[ωB97X-D3(BJ)] the transition state of the gas-phase reaction Hf(CH3O)3Cp + SiH(OSiH3)3 → HfH(CH3O)3 + Si(OSiH3)3(cyclo[CHCHCHCHCH]), singlet path; second reactant: a molecular model of a hydride; surface modeled: silica (remark: another of the model's groups binds in the highest saddle, which may lie too low): Hf···C separation in the bond undergoing cleavage = 2.50 Å, Mayer bond order of the breaking Hf–C bond = 0.65, Si···H separation in the bond undergoing cleavage = 1.51 Å, Mayer bond order of the breaking Si–H bond = 0.72, incipient Hf–H bond distance = 2.18 Å, Mayer bond index for the forming Hf-H bond = 0.23